First-principles data

| formula | system | functional | remark | result |
|---|---|---|---|---|
| a 5-layer stack of MoS2 in AbA BcB CaC BcB AbA stacking | sites lettered from the bottom, anions in capitals | HSE06 on r²SCAN+rVV10 geometries | not checked against measurements | energy of the conduction band bottom at K with the top-side vacuum level set to zero -4.214 eV; layer-resolved CBM weight (layer 1, numbered bottom to top) 50 %; layer-resolved CBM weight (layer 2, numbered bottom to top) 0.00 %; layer-resolved CBM weight (layer 3, numbered bottom to top) 0.00 %; layer-resolved CBM weight (layer 4, numbered bottom to top) 0.00 %; layer-resolved CBM weight (layer 5, numbered bottom to top) 50 % |
| few-layer WS2 (5 layers, stacked AbA BaB AbA BaB AbA) | stacking written from the bottom layer up, anion sites capitalized | rev-vdW-DF2 with spin-orbit coupling | not checked against measurements | conduction band minimum at 0.53 of the way along Γ–K relative to the top vacuum level -4.362 eV; layer-resolved CBM weight (layer 1, numbered bottom to top) 6 %; layer-resolved CBM weight (layer 2, numbered bottom to top) 33 %; layer-resolved CBM weight (layer 3, numbered bottom to top) 21 %; layer-resolved CBM weight (layer 4, numbered bottom to top) 33 %; layer-resolved CBM weight (layer 5, numbered bottom to top) 6 % |
| 5-layer stack of WSe2 in AbA BcB CaC AcA CaC stacking | stacking written from the bottom layer up, anion sites capitalized | rev-vdW-DF2 with spin-orbit coupling | not checked against measurements | conduction band minimum at 0.56 of the way along Γ–K relative to the top vacuum level -4.142 eV; layer-resolved CBM weight (layer 1, numbered bottom to top) 28 %; layer-resolved CBM weight (layer 2, numbered bottom to top) 39 %; layer-resolved CBM weight (layer 3, numbered bottom to top) 24 %; layer-resolved CBM weight (layer 4, numbered bottom to top) 7 %; layer-resolved CBM weight (layer 5, numbered bottom to top) 2 % |
| 5-layer stack of BN in Ab Bc Ca Bc Ab stacking | stacking written from the bottom layer up, anion sites capitalized | rev-vdW-DF2 with spin-orbit coupling | not checked against measurements | conduction band minimum at M relative to the top vacuum level -1.930 eV; layer-resolved CBM weight (layer 1, numbered bottom to top) 5 %; layer-resolved CBM weight (layer 2, numbered bottom to top) 18 %; layer-resolved CBM weight (layer 3, numbered bottom to top) 53 %; layer-resolved CBM weight (layer 4, numbered bottom to top) 18 %; layer-resolved CBM weight (layer 5, numbered bottom to top) 5 % |